r²SCAN predicts that an ordered alloy with C on 1 of 8 Al sites in AlN in P63mc (wurtzite structure, neutral Al7CN8 cell of symmetry Cm, in tension along [0001], other stresses relaxed) (remark: the cell distorts with no load, and only one orientation of that was followed) has a bond distance r_Al–N (bond with the largest elongation, ε_tensile = 12.5%) of 2.400 Å, a bond distance r_Al–N (bond with the largest elongation, ε_tensile = 12.8%) of 2.434 Å, a bond distance r_Al–N (bond with the largest elongation, ε_tensile = 13.1%) of 2.464 Å, a bond distance r_Al–N (bond with the largest elongation, ε_tensile = 13.4%) of 2.501 Å and a bond distance r_Al–N (bond with the largest elongation, ε_tensile = 13.8%) of 2.564 Å.